Simulation summary

Calculations on ordered BeZnSe0.5S1.5 [Cm, No. 8] with r2SCAN+D3(BJ)-ATM (remark: doubtful: it includes the strain energy of another functional's geometry) yield an energy of mixing ΔE_mix (reference states: BeZnSe2 and BeZnS2, both in space group Cm) of 5.143 meV per atom.